Calculated properties

DFT (r2SCAN) predicts that antimony on the germanium site (site 4 of 6) in ordered Ge0.75Si0.25 (space group #11) (1-in-24 replacement) has an a-axis length of 6.944 Å, a lattice parameter b of 3.980 Å, a c of 13.00 Å, a mean dopant–neighbour distance over the 4 closest atoms of 2.611 Å and a ΔV/V (per-atom volumes) of 1.934 %.
DFT (r2SCAN) gives ClO4Sb2Yb (space group #123) an a-axis length of 3.707 Å, a c of 8.866 Å, a crystal density of 7.033 g/cc, an average nearest-neighbour interatomic distance of 2.266 Å and an average distance between Cl and its 20 nearest neighbours of 3.486 Å.